## AsGa$_4$P$_2$Sb in R3m, (11-20) face, 10.2 Å film
PBE+D3 results
ionization potential: 4.77 eV

## C11b Cr2Al in I4/mmm
PET-OMat-S (machine-learned potential) results
mean atomic volume: 12.9 Å³/atom

## Mo$_2$S$_3$Se in P3m1, V$_{Se}^{0}$, 24-atom cell, from the pure elements
LDA results
remark: doubtful: it includes the strain energy of another functional's geometry
energy of formation: 2.81 eV

## beta-tellurium(VI) oxide, (11-20) face, 5.1 Å film
PBE results
E$_{surf}$: 0.97 J/m²